Simulation summary

Mg2Cd2Te3Se (Cmm2)
functional: r2SCAN+rVV10
magnetic moment: 0.00 μB per atom

HfCoGe<sub>2</sub> (P4/nmm)
functional: r²SCAN
magnetic moment: 0.00 μB per atom

Mn<sub>2</sub>FeAl (Imm2)
functional: r²SCAN
density: 6.18 g/cm³
energy above competing phases: 25 meV/atom
cohesive energy: 3.84 eV/atom
states at Fermi level: 0.42 per eV per atom

Li<sub>3</sub>Sc(BO<sub>3</sub>)<sub>2</sub> (P2<sub>1</sub>/c), species: CO2 H2O
functional: r²SCAN
energy given off on taking up CO2: 1.41 eV per molecule
mass that the first step takes up as CO2: 14.4 %
energy given off on taking up H2O: 0.70 eV per molecule
mass that the first step takes up as H2O: 58.9 %